DFT results

Q: What does PBEsol give for rutile-type osmium dioxide (+2% biaxial strain in the (001) plane)?
A: The density of states within about 0.2 eV of the Fermi level is 0.577 states/eV per atom, the Drude plasma energy (mean over directions) is 3.439 eV, the Drude plasma energy (in the basal plane) is 3.388 eV, the Drude plasma energy (along c) is 3.537 eV, the resistivity times mean free path, ρλ (mean over directions) is 13.02 10⁻¹⁶ Ω m² and the resistivity times mean free path, ρλ (in the basal plane) is 13.71 10⁻¹⁶ Ω m².

Task: estimate the r2SCAN result for face-centered cubic elemental silver.
Answer: density of states within about 0.2 eV of the Fermi level 0.258 states/eV per atom, mean Fermi velocity 14.71 10⁵ m/s, Drude plasma energy (mean over directions) 9.336 eV and resistivity times mean free path, ρλ (mean over directions) 8.508 10⁻¹⁶ Ω m²
In the lab, it shows a plasma energy of 9.2 eV (Drude fit with constant interband permittivity).

Task: estimate the r2SCAN result for nickel titanium (TiNi) [Cmcm] (on the lattice of ZrNi).
Answer: density of states within about 0.2 eV of the Fermi level 0.815 states/eV per atom, mean Fermi velocity 2.409 10⁵ m/s, Drude plasma energy (mean over directions) 3.017 eV and resistivity times mean free path, ρλ (mean over directions) 15.81 10⁻¹⁶ Ω m²

Task: estimate the PBEsol result for TaIrRh2 [P4/mmm].
Answer: density of states within about 0.2 eV of the Fermi level 0.455 states/eV per atom, mean Fermi velocity 5.678 10⁵ m/s, shear modulus (Hill average) 187.5 GPa, Young's modulus (Hill average) 469.4 GPa, elastic constant C11 497.4 GPa and elastic constant C12 237.2 GPa

Q: What does PBE give for AgAuSn [I4/mmm]?
A: The density of states within about 0.2 eV of the Fermi level is 0.366 states/eV per atom, the shear modulus (Hill average) is 18.02 GPa, the Young's modulus (Hill average) is 50.35 GPa, the elastic constant C11 is 92.89 GPa, the elastic constant C12 is 80.81 GPa and the elastic constant C13 is 70.06 GPa.

Task: estimate the WC result for Al₂Ge₂Sr [P3̄m1] (on the lattice of SrAl2Si2).
Answer: density of states within about 0.2 eV of the Fermi level 0.118 states/eV per atom

Q: What does TPSS give for vanadium arsenide (VAs) [P6₃/mmc]?
A: The density of states within about 0.2 eV of the Fermi level is 0.635 states/eV per atom and the mean Fermi velocity is 2.262 10⁵ m/s.

Q: What does WC give for alpha-titanium [P6₃/mmc] (-1.6% biaxial strain in the (0001) plane)?
A: The density of states within about 0.2 eV of the Fermi level is 1.052 states/eV per atom, the mean Fermi velocity is 2.770 10⁵ m/s, the energy relative to the unstrained cell is 5.525 meV/atom and the mean in-plane stress, positive in tension is -3.458 GPa.